Calculated properties

r²SCAN+rVV10 gives the 180° domain wall parallel to (11-20) in InN (wurtzite, P6_3mc) (the armchair inversion boundary, at -4% biaxial strain across the polar axis) (remark: not checked against measurements; one structure has almost no gap; small changes of the gap are unreliable) a computed band gap (of a single domain, on the supercell's k-mesh) of 0.00 eV, a computed band gap (with the walls, on the supercell's k-mesh) of 0.02 eV, a valence band edge relative to a single domain's of 0.00 eV and a conduction band edge relative to a single domain's of 0.02 eV.
HSE06 on r²SCAN+rVV10 geometries gives rutile TiO2 with 2 Ga for Ti and 1 O vacancy in 8 formula units (lowest arrangement found, (101) film clamped to the lattice of RuO2, space group P1) (remark: not checked against measurements; for one orientation of the dopants) a computed band gap of 3.71 eV.